First-principles data

Crystal; Functional; Remark; Thermochemical threshold at 0 K [eV]
ion-pair process e⁻ + TiCl4(AsH3) → [TiCl4]⁻ + [AsH3]⁺ + e⁻ (gas phase); PBE0-D3(BJ)//ωB97X-D3(BJ); not checked against measurements; 6.98
the gas-phase ion-pair formation e⁻ + GeCl3(NHtBu) → GeCl2(NHtBu)⁺ + Cl⁻ + e⁻; ωB97M-V//ωB97X-D3(BJ); not checked against measurements; 7.57